1. splitting of surface-bound SiClCH3 into surface-bound CH3 and SiCl on the Si-terminated (210) face of HfSi (b shortest, a longest): rev-vdW-DF2 dTS(C-Si), breaking bond 3.10 Å, abs(ν_imag) at the TS, rigid slab 88 cm^-1, Q_ads^TS (Bader, net) -0.95 e, zero-point vibrational energy correction to the forward reaction barrier -0.09 eV